Calculated properties

We ran DFT (PBEsol) on Cd3 Mg1 Se5 Sn1 (R3m, #160) and found that its cell volume per atom is 22.7 Å^3/atom.
We ran MACE-MPA-0 (machine-learned potential) on Ga1 Ge1 Na1 Se4 (I-4, #82) (in the AgGaGeSe4 lattice) and found that its elastic stiffness coefficient c44 is 18.64 GPa, its Poisson's ratio from the Hill-averaged bulk and shear moduli is 0.355, its polycrystalline longitudinal sound velocity is 3.338 km s⁻¹, its S-wave velocity of the polycrystalline material is 1.581 km s⁻¹ and its Θ_D (elastic) is 178.2 K.
We ran PET-OMAD-S (machine-learned potential) on Al5 Nb1 Rh2 (Cm, #8) (remark: without LO-TO splitting) and found that its ω_max(Γ) is 396 cm⁻¹.
When C16H28N2O2Hg (C2, #5) is calculated with r2SCAN+D3(BJ), the cell volume per atom is 8.7 Å^3/atom.
We ran hybrid DFT (HSE06) on ordered Rb0.5K0.5Cu2Cl2I (Pm, #6) (under biaxial strain of +3% in the (100) plane) and found that its electron effective mass is 0.37 m_0.
When Cd1 Pb2 Sn1 Te4 (R3m, #160) (at 2 GPa) is calculated with DFT (r2SCAN), the cell volume per atom is 31.2 Å^3/atom.
We ran SevenNet-0 (machine-learned potential) on ordered Cd0.25Zn0.75S0.5Te0.5 (R3m, #160) (remark: without LO-TO splitting) and found that its ω_max(Γ) is 284 cm⁻¹.
When Mg2Fe3Ga (R-3m) is calculated with DFT (PBEsol), the a-axis lattice constant is 4.906 Å, the c lattice constant is 12.09 Å, the crystallographic density D_x is 5.649 g/cm³ and the average nearest-neighbour interatomic distance is 2.591 Å.